DFT results

formula; space group; case; method; remark; result
Al₃Rh₄Sc; R3̄m; constrained to the ScRh₄Ga₃ lattice; DFT (r2SCAN); -; "single-crystal elastic constant C33 322.9 GPa; single-crystal elastic constant C44 95.13 GPa; Poisson's ratio (Voigt–Reuss–Hill average) 0.279; speed of sound (longitudinal, polycrystalline) 6.307 km s⁻¹; S-wave velocity of the polycrystalline material 3.495 km s⁻¹; Debye temperature derived from elastic moduli 479.2 K"
C₂HBr₅; Pnma; external pressure of 1.5 GPa; optB88-vdW; -; volume 23.0 Å3/atom
SrNiO3; P63mc; -; hybrid DFT (HSE06); -; calculated Eg 2.94 eV
Ag₃AuHg₂O₈; P1̄; -2% strain applied along the [100] axis; DFT (PBEsol); -; "harmonic mean of the directional hole effective masses 2.464 m₀; E_strain 1.619 meV per atom; applied uniaxial stress (σ > 0 for tension) -1.885 GPa"
TaNbI6Br2; C2; +0.75% uniaxial strain along [010]; HSE06+D3; -; "a-axis length 13.40 Å; unit-cell parameter b 7.578 Å; lattice parameter c 9.446 Å; crystallographic density Dx 5.471 g cm⁻³; mean nearest-neighbour distance 2.673 Å; minimum first-shell distance around I 2.677 Å"
MoPt3; Pm-3m; +0.75% biaxial strain in the (001) plane; DFT (PBEsol); -; magnetic moment 0.43 Bohr magnetons per atom
Ga₃Ta₂; P1̄; -; r2SCAN-L; -; heat of formation -0.13 eV/atom
CdHgTe₄Zn₂; Pm; (001) plane strained biaxially by -2.4%; r2SCANh; -; calculated Eg 1.42 eV
AgRu; Pm-3m; -; DFT (LDA); doubtful: it includes the strain energy of another functional's geometry; energy per atom referenced to the P4/mmm structure 232.2 meV per atom
Zr3NiLiCuAl3; P-62c; -; DFT (r2SCAN); -; "a-axis length 6.537 Å; lattice parameter c 8.051 Å; crystallographic density Dx 5.393 g cm⁻³; mean nearest-neighbour distance 2.568 Å; minimum first-shell distance around Cu 2.520 Å; maximum distance from Cu to its first-shell neighbors 2.830 Å"
Fe3B; I-42m; -; PET-OMat-S (machine-learned potential); without LO-TO splitting; highest Γ-point phonon frequency 560 cm-1
MgLa2HfO6; R-3; -; DFT (r2SCAN); -; heat of formation -3.71 eV/atom